Computed values

Task: estimate the r2SCAN+rVV10 result for the (10-10) surface of wurtzite (P63mc) AlN (bare, lowest termination found) (remark: not checked against measurements).
Answer: surface energy 2.64 J/m²

Task: estimate the r2SCAN+rVV10 result for the (010) surface of polar orthorhombic (Pca21) Hf0.5Zr0.5O2 (polar axis c, with water at a chemical potential of -1.0 eV from a free molecule's energy at 0 K, lowest termination found) (remark: this method missed its lab check).
Answer: surface energy 1.11 J/m²

Task: estimate the r2SCAN+rVV10 result for the (110) surface of monoclinic (P21/c) HfO2 (bare, lowest termination found) (remark: not checked against measurements).
Answer: surface energy 1.90 J/m²

Task: estimate the r2SCAN+rVV10 result for the (111)-oriented surface of P21/c monoclinic ZrO$_2$ (with water at a chemical potential of -1.5 eV from a free molecule's energy at 0 K, lowest termination found) (remark: this method missed its lab check).
Answer: surface energy 1.44 J/m²

Task: estimate the r2SCAN+rVV10 result for the (210) surface of rock salt (Fm-3m) MgO (with water at a chemical potential of -1.0 eV from a free molecule's energy at 0 K, lowest termination found) (remark: this method missed its lab check).
Answer: surface energy 1.02 J/m²

Q: What does r2SCAN+rVV10 give for the (001) surface of α-PbO2-type (Pbcn) SnO2 (bare, lowest termination found) (remark: not checked against measurements)?
A: The surface energy is 1.94 J/m².